Simulation summary

r²SCAN+rVV10 gives the reaction O-H* + InMe3 → O-InMe2* + CH4 (first ligand exchange) on α-quartz SiO2(10-10) with 7.6 vicinal silanols per nm² (1.31 nm² cell) a transition-state interatomic distance of the H–C bond made in the reaction of 1.42 angstrom, a transition-state interatomic distance of the In–O bond made in the reaction of 3.18 angstrom, a TS bond length of the O–H bond that is cleaved of 1.22 angstrom, a TS bond length of the In–C bond that is cleaved of 2.38 angstrom and a lower bound on ν_imag at the transition state of 1023 1/cm.
r²SCAN+rVV10//rev-vdW-DF2 gives Ta(CH₃)₃Cl₂* → Ta(CH₂)(CH₃)₂Cl₂* + H* on Ta-precovered, Al-terminated Al₃Ta(110) (17.9 Ta/nm²) (cell cross-section 1.4 nm^2) (remark: the same calculation in rev-vdW-DF2 missed its lab check on clean surfaces' barriers; it binds differently on the clean surface) a change in transition-state energy from the clean surface, with both energies relative to the gas of -6.14 eV.
r2SCAN predicts that a H–Mg defect pair (Hᵢ–Mg_{Al}) in wurtzite AlN in P6₃mc (N↑ − N↓ equivalent to 0 μB at q = 0 and 1 μB at q = -1, higher-lying local minimum at q = -1) (remark: one charge is never the lowest (negative U); this method missed its lab check) has an E(0/-1) - E_VBM of 4.42 eV and an E_CBM - E(0/-1) of 0.48 eV.
r2SCAN gives Al₃Sc in Pm3̄m (L1_2 phase, under uniaxial tensile stress along [211]) (remark: past the first instability in r2SCAN) a min. phonon freq. (17.5% tensile strain, small-supercell q-points, excl. Γ acoustic modes, imaginary if < 0) of -1.49 THz and a min. phonon freq. (20% tensile strain, small-supercell q-points, excl. Γ acoustic modes, imaginary if < 0) of -2.09 THz.
HSE06 predicts that a Zn–F defect pair (Zn_{Ga}–F_{O}) in beta-Ga₂O₃ in C2/m (most favourable atomic arrangement for each defect charge) (remark: the supercell may bias an open shell's anisotropy; not checked against measurements) has an algebraically smallest eigenvalue of Pij, the elastic dipole tensor, in the +1 charge state with EF at the valence-band edge (positive if the crystal expands) of 1.9 eV, an intermediate principal value of the elastic dipole tensor (positive = expansive) for charge state +1, Fermi level at the VBM of 6.7 eV and a most positive principal value of the elastic dipole tensor for charge state +1, Fermi level pinned at the VBM (positive for an expansive defect) of 7.2 eV.
DD-RSH-CAM gives a Re-on-Zn substitution in MgZnO₂ in Pmc2₁ (ordered phase of the alloy) a shortest Re–O bond length, q = +1 of 1.90 angstrom, a magnitude of the Re displacement from its lattice site for defect charge +1 of 0.43 angstrom, a shortest Re–O bond length, q = 0 of 1.83 angstrom, a magnitude of the Re displacement from its lattice site for defect charge 0 of 0.44 angstrom, a shortest Re–O bond length, q = -1 of 1.82 angstrom and a magnitude of the Re displacement from its lattice site for defect charge -1 of 0.49 angstrom.
r2SCAN gives an Y–C defect pair (Y_{Zr}–C_{O}) in HfZrO₄ in Pc (polar orthorhombic phase, Hf and Zr in alternate (001) planes, charge -1, at a 4-fold site of O, C1 symmetry, local vibrational mode: the only one, an asymmetric Hf-C-Zr stretch) (remark: its lab check passed, but had no case like this) a harmonic vibrational frequency shift on substituting ¹³C for the defect's ¹²C of -27.6 1/cm.
PBE0-D3(BJ) on a saddle from the learned potential OrbMol-v2 predicts that the protonolysis reaction PtHF₅(g) + H₂(g) → PtH₂F₄(g) + HF(g) (remark: not checked against measurements; DFT didn't confirm this saddle; a species has a lower, rearranged form; strong spin-orbit coupling is left out) has a relative electronic energy of the TS of elementary step 1 of 2, triplet path, referenced to infinitely separated reactants of 22.6 kJ mol⁻¹.